Computed values

| formula | symmetry | case | experiment | theory | result |
|---|---|---|---|---|---|
| TiTaCo3Al3 | Pmm2 | at 6 GPa | - | DFT-LDA | electronic density of states near the Fermi level (within about 0.2 eV) 0.892 states/eV per atom |
| HfCo2Cu | P3m1 | on the lattice of TiCo2Cu | - | GGA-PBEsol | magnetic moment per atom 0.8 μB/atom |
| W2MoReSe8 | Pmm2 | - | - | DFT-LDA | cell volume per atom 19 Å³/atom |
| MoSTe | Cm | [001] axis strained uniaxially by +4.5% | - | GW (G0W0 from PBEsol) | calculated direct gap Eg,dir 1.080 eV |
| L12 Cu3Au | - | at the lattice parameters of Co3Au | unstrained Cu3Au (L1_2, Pm-3m): C11 187 GPa (single crystal, 298 K); unstrained Cu3Au (fcc, Fm-3m): Young's modulus 114.74 GPa (polycrystal); unstrained Cu3Au (fcc, Pm-3m): C12 138.3 GPa (single crystal, ordered) | GGA-PBEsol | electronic density of states near the Fermi level (within about 0.2 eV) 0.272 states/eV per atom; avg. Fermi velocity vF 8.639 10⁵ m/s; Hill-averaged shear modulus GH 71.66 GPa; aggregate Young's modulus Y (VRH) 194.7 GPa; elastic stiffness c11 283.2 GPa; elastic stiffness c12 201.9 GPa |
| V2TaNbO8 | Imm2 | -2.4% uniaxial strain along [010] | - | PET-OMat-S (machine-learned potential) | cell volume per atom 11 Å³/atom |
| Ga5BAsSb5 | Pmm2 | - | - | PET-OMat-S (machine-learned potential) | Hill-averaged shear modulus GH 24.36 GPa; aggregate Young's modulus Y (VRH) 63.21 GPa; νH 0.297; calculated Vickers hardness (empirical relation) 3.679 GPa; polycrystalline longitudinal elastic wave velocity vl 3.962 km/s; vt (polycrystal) 2.128 km/s |
| Y2Ni3SbCl | R3m | - | - | MS2 | calculated energy band gap 0.0 eV |